Calculations on the gas-phase oxidative addition Rh(MeCp) + CH4 → RhH(MeCp)(CH3) with ωB97M-V//ωB97X-D3(BJ) (remark: this method missed its lab check on activation energies; DFT didn't confirm the whole path) yield an enthalpy of the activated complex at 298 K relative to the separated-reactant asymptote (triplet route, elementary step 2 of 2) of 29.0 kJ/mol.